Simulation summary

clean Si(100)-p(2×2) with buckled dimers, band of the rock of CH3 bonded to N (the 2nd highest in wavenumber of 3 such; one mode per cell) at the reacting site after the step SiMe3(NMe2) → SiMe3* + NMe2*, computational cell 1.2 nm² in area by DFT (PBEsol) (remark: the product may have lower forms) → harmonic vibrational frequency 1102 1/cm